Computed values

According to DFT-HSE06, RbCu2I3(100) [Pnma] (13.9 Å thin film) has an ionization potential (IP) of 5.39 eV.
According to DFT-r2SCAN, WSi2C3(100) [I-4m2] (6.2 Å thin film) has an ionization potential (IP) of 5.10 eV.
According to DFT-r2SCAN, a (110) film of Mg2Sc2MnS6 (about 10 Å thick (on the ordered crystal's own axes), with Se for the outermost S) has an ionization potential (IP) of 5.45 eV.
According to DFT-PBEsol, the (100) surface of TeO2 [Ima2] (10.4 Å film) (remark: doubtful: the cells may differ in a second way, such as a distortion that only some of them made, so their differences needn't come from the stated change) has an ionization potential (IP) of 6.66 eV.
According to DFT-HSE06, BiAlTe3(010) [P2_1/m] (12.4 Å thin film) has an ionization potential (IP) of 5.48 eV.
At the TASK level, the (110) surface of PbPo [Fm-3m] (11.6 Å film) shows an ionization potential (IP) of 4.42 eV.
According to vdW-DF3-opt2, the (10-10) surface of ZnPbF6 [R-3] (7.6 Å film) has an ionization potential (IP) of 8.76 eV.
According to DFT-HSE06, NiNbO4(110) [I4_1md] (9.3 Å thin film) has an ionization potential (IP) of 8.39 eV.
At the DFT-HSE06 level, Sr2Sb2Te(101) [I4/mmm] (16.6 Å thin film) shows an ionization potential (IP) of 2.75 eV.
According to HSE12, S_Se (site 2 of 4) in a sheet of WMo2Se4Te2 (site fraction 1/12) (remark: doubtful) has an ionization potential (IP) of 5.93 eV.
At the DFT-r2SCAN level, In3Al2N2P3(100) [Imm2] (5.6 Å thin film) shows an ionization potential (IP) of 5.12 eV.
According to DFT-PBEsol, an ultrathin sheet of ZrSnSe4 has an ionization potential (IP) of 5.93 eV.
According to HSE06+D3(BJ), an ultrathin sheet of ThNI (thorium nitride iodide) [P4/nmm] (2-layer-thick film) has an ionization potential (IP) of 6.58 eV.
As measured, SnO2 (P42/mnm) has an ionisation energy of 8.6 eV. At the DFT-r2SCAN level, tetragonal rutile tin dioxide(101) (8.0 Å thin film) shows an ionization potential (IP) of 7.45 eV.
According to vdW-DF3-opt1, an ultrathin sheet of Hf3Zr2Se10 [C2/m] (1 monolayer) has an ionization potential (IP) of 5.74 eV.
According to DFT-HSE06, RbHgTlCl6(11-20) [P312] (10.2 Å thin film) has an ionization potential (IP) of 8.24 eV.